Computed values

Compound  Case  Theory  Remark  Result
β-Si3N4(0001) (NH2: 6.0 nm⁻², NH: 6.0 nm⁻²)  band of the bend of NH bonded to two Si (the 2nd highest in wavenumber of 3 such; one mode per cell) at the reacting site after the step N-H* + SiMe2(NMe2)2 → N-SiMe2(NMe2)* + HNMe2, 1.5 nm² supercell  DFT (PBEsol)  not checked against measurements; the product may have lower forms; rough, from few k-points  infrared intensity (per cell, summed over both in-plane directions) 230 km/mol
α-cristobalite SiO2(101) surface with 4.9 single silanol groups per nm²  band of the bend of OH bonded to Si (the higher in wavenumber of 2 such; one mode per cell) at the reacting site after the step Hf-O-H* + SiCl4 → Hf-O-SiCl3* + HCl (earlier: HfCl4 binds at O-H and loses Cl as HCl, then H2O replaces the grafted group's Cl with OH, releasing HCl (three times)), 1.6 nm² supercell  DFT (PBEsol)  not checked against measurements; a dipole slope is far from the other methods'; the product may have lower forms  infrared intensity (per cell, field normal to the surface) 0.3 km/mol
bare silicon (001) surface with a 2×1 reconstruction  band of the bend of GeH bonded to three Si (2 modes per cell) at the reacting site after the step PH3(g) → PH2* + H* (at the two atoms of one dimer (bare Si and bare Ge)), 2.4 nm² supercell  r2SCAN+rVV10  not checked against measurements; this method's intensities are noisy on Si and Ge, and weak ones by twofold or more; the product may have lower forms  infrared intensity (per cell, field normal to the surface) 0.1 km/mol